According to transition-state theory on rev-vdW-DF2//r2SCAN+rVV10 (no better than guessing on published processes), the initial uptake of Mo(C6H6)2 after the inhibitor acetylacetone (enol) (100 Pa; a layer with a one-molecule gap in each cell wherever it stays) on bare TiN(100) versus amorphous SiO2 with 4.1 OH per nm² (precursor at 10 Pa) (remark: this method missed its lab check on sticking probabilities; first steps on ideal surfaces, not a film's selectivity; one patch of a glass that a learned potential made; the limits are for a further step that takes 1 s or no time; the slab has a lower form; this approach missed its lab check on selectivity; uptake on SiO2 may be too low; uptake on TiN(100) is rough) has a lower limit of log10 of the uptake rate on TiN(100) over that on SiO2 (150 °C) of -15.7, a lower limit of log10 of the uptake rate on TiN(100) over that on SiO2 (250 °C) of -12.6, a lower limit of log10 of the uptake rate on TiN(100) over that on SiO2 (350 °C) of -10.4, a upper limit of log10 of the uptake rate on TiN(100) over that on SiO2 (150 °C) of -12.3, a upper limit of log10 of the uptake rate on TiN(100) over that on SiO2 (250 °C) of -7.2 and a upper limit of log10 of the uptake rate on TiN(100) over that on SiO2 (350 °C) of -3.7.
At the r2SCAN-D4//ωB97X-D3(BJ) level, the gas-phase dissociative electron attachment e⁻ + Ge(O)Me → GeMe + O⁻ (remark: not checked against measurements) shows a thermochemical threshold energy at 0 K of 3.39 eV.
At the r2SCAN+rVV10 level, the reaction Y* + 3 F* + SiI4(g) → Y vacancy + YF2I(g) + SiFI3(g) at a top Y atom (originally bonded to 8 F) on (010) facet of YF₃ (surface unit cell of 1.66 nm²) (remark: this method missed its lab check on which materials etch) shows an overall reaction energy per atom removed of 6.00 eV.
According to HSE06 ΔSCF on r2SCAN+rVV10 geometries, an F atom (bonded to B; one of 2 alike) of intact adsorbed BF3 on bare amorphous InGaZnO4 (coverage 0.86 per nm²) (remark: its lab check passed, but had no case like this; one small patch, and a learned potential made the glass) has a core-level F 1s binding energy (from the vacuum level of the adsorbate-free surface, calibrated to one measured line) of 691.74 eV.
At the r2SCAN level, an O atom (bonded to 1 In, 1 Ga and 1 Zn; 2.38 Å from the defect) at an O vacancy holding two H (charge 0; as two H on metals; the missing O was bonded to 2 In, 1 Ga and 1 Zn; nearest metals In at 2.1 Å, In at 2.1 Å, Ga at 2.3 Å, Zn at 2.8 Å and Ga at 3.3 Å) in amorphous In-Ga-Zn-O (In:Ga:Zn = 3:1:2) (remark: not checked against measurements; a learned potential made the glass; includes a lasting rearrangement of the glass; with the core hole its sign may differ) shows an initial-state O 1s binding-energy shift (relative to its element's mean in the defect-free film) of -0.27 eV and an initial-state O 1s binding-energy shift (relative to the same atom without the defect) of -0.23 eV.
According to ωB97X-D3(BJ), gaseous TeBr2⁻ (doublet, anion of: tellurium dibromide) has a harmonic wavenumber (mode 1 of 3 in ascending order) of 27 cm-1, a harmonic wavenumber (mode 2 of 3 in ascending order) of 167 cm-1 and a harmonic wavenumber (mode 3 of 3 in ascending order) of 170 cm-1.
According to r2SCAN + Boltzmann transport with a constant mean free path, Li₄Ba₃Sn₈ in C2/m (r²SCAN geometry, b < c < a setting) (remark: not checked against measurements) has a transverse orbital magnetoresistance Δρ/ρ (averaged over three axes, with field times mean free path at 100 T nm) of 2.5 %, a transverse orbital magnetoresistance Δρ/ρ (averaged over three axes, with field times mean free path at 1000 T nm) of 88 %, a longitudinal orbital magnetoresistance Δρ/ρ (averaged over three axes, with field times mean free path at 100 T nm) of 1.0 % and a longitudinal orbital magnetoresistance Δρ/ρ (averaged over three axes, with field times mean free path at 1000 T nm) of 21 %.
At the PBEsol at r2SCAN's lattice level, the complex formed by nitrogen replacing oxygen and silicon replacing hafnium in monoclinic HfO₂ in P2₁/c (charge -1, at a 4-fold site of O, C1 symmetry, local vibrational mode: the highest of 2, mainly a stretch of O-Si) (remark: its lab check passed, but had no case like this) shows a harmonic wavenumber of 842 cm-1.